## CoGe2(100) surface [C2/m, #12], 14.4 Å thin film
DFT-PBEsol results
theoretical band gap: 0.0 eV
expt.: bulk CoGe2 (phase not stated): band gap 0 eV (metallic, no gap)

## La3BiSe2 [P-3m1]
DFT-PBEsol results
energy of formation: -1.7 eV/atom

## TaFeGe(10-10) surface [P-62m, #189], 21.4 Å thin film
DFT-PBEsol results
work function: 4.3 eV

## Mg2Cu3Ge [P6_3/mmc, #194], magnesium-site lithium, 1 out of 12
MACE-MPA-0 (machine-learned potential) results
substitution energy: 0.0 eV

## Sr2Rh3Sb4(001) surface [Fmmm, #69], 6.6 Å thin film
DFT-PBEsol results
density of states within about 0.2 eV of the Fermi level: 0.810 states/eV per atom

## NbW3Pt2Al6 [R3m, #160]
MACE-MPA-0 (machine-learned potential) results
highest zone-centre vibration of the computed cell: 386.7 cm⁻¹
energy of mixing from W2PtAl3 and Nb2PtAl3 in the R-3m structure: 2.678 meV/atom

## Y5Ni2Te [Fmmm, #69], neutral interstitial oxygen, 32-site supercell, all Δμ = 0 relative to the elemental phases
OFR2 results
remark: doubtful: it includes the strain energy of another functional's geometry
defect formation energy: -5.2 eV

## In5N2P3 [Cm, #8], neutral phosphorus monovacancy (site 3 of 3), 30-site supercell, all Δμ = 0 relative to the elemental phases
PET-OMat-S (machine-learned potential) results
defect formation energy: 1.4 eV

## LaIrGeN [P4/nmm, #129]
DFT-r2SCAN results
density of states within about 0.2 eV of the Fermi level: 0.287 states/eV per atom

## HfTiMoNi, (110) film, about 9 Å thick, with Co for the outermost Ni
DFT-PBEsol results
remark: doubtful
largest spin moment on one atom: 0.152 μB

## Sc2AlSi2 [C2/m, #12], silicon-site antimony, 1 out of 12
MS-B86bl results
density of states within about 0.4 eV of the Fermi level: 0.427 states/eV per atom

## Cs2PdH2 [Pnnm, #58]
DFT-PBEsol results
hole mass (harmonic mean over directions): 1.567 m_e
shear modulus (Hill average): 3.44 GPa
Young's modulus (Hill average): 9.42 GPa
Poisson's ratio (Hill average): 0.370
longitudinal speed of sound in a polycrystal: 2.032 km/s

## HfPd2Cu [P4/mmm], (110) surface, 9.4 Å film
r2SCAN+rVV10+SOC results
work function: 4.5 eV

## Ba2SrAg(100) surface [Pnma, #62], 12.7 Å thin film
mBEEF results
work function: 2.5 eV

## Mn4FeRu3Ni4Ga4 [P-43m, #215]
DFT (LDA) results
density of states within about 0.4 eV of the Fermi level: 0.781 states/eV per atom
spin polarisation near the Fermi level: 37.18 %
shear modulus (Hill average): 81.51 GPa
Young's modulus (Hill average): 218.4 GPa
highest zone-centre vibration of the computed cell: 291.6 cm⁻¹
largest spin moment on one atom: 2.861 μB

## Nb3As2P [Imm2, #44], neutral phosphorus antisite on the arsenic site (site 2 of 3), 36 atoms per supercell
r2SCAN+SOC results
density of states within about 0.4 eV of the Fermi level: 0.244 states/eV per atom

## CuO [P4_2/mmc, #131], copper-site chromium, 1 out of 16
r2SCAN+rVV10 results
density of states within about 0.4 eV of the Fermi level: 0.180 states/eV per atom
spin polarisation near the Fermi level: 7.71 %
net spin moment of the cell: 2.989 μB
largest spin moment on one atom: 2.868 μB

## Ca4Zn3Sn [R-3m, #166]
DFT-HSE06 results
density of states within about 0.4 eV of the Fermi level: 0.516 states/eV per atom

## Sr2ZnNAs(100) surface [P2_1/m, #11], 19.5 Å thin film
PET-OMAD-S (machine-learned potential) results
surface energy: 0.6 J/m2

## Ba2SrCr2O8 [R3m], neutral Cr vacancy (site 2 of 2), 26-atom cell
DFT-r2SCAN results
density of states within about 0.4 eV of the Fermi level: 0.431 states/eV per atom
spin polarisation near the Fermi level: 29.00 %
net spin moment of the cell: 4.475 μB
largest spin moment on one atom: 0.833 μB

## ordered Sn0.5Ge0.5Bi2Te4 [P2/m, #10], 2D sheet, 2 monolayers
HSEsol results
theoretical smallest direct gap: 1.011 eV
hole mass (harmonic mean over directions): 1.006 m_e

## Eu2O2S [P-3m1]
DFT (LDA) results
density of states within about 0.2 eV of the Fermi level: 1.976 states/eV per atom
spin polarisation near the Fermi level: 100 %
largest spin moment on one atom: 6.087 μB

## Y3ZrO [Pm-3m, #221], neutral yttrium interstitial, 40-site supercell, all Δμ = 0 relative to the elemental phases
DFT-PBEsol results
defect formation energy: 3.8 eV

## Ti3VC2P2(11-20) surface [P3m1, #156], 6.2 Å thin film
DFT-PBEsol results
work function: 4.1 eV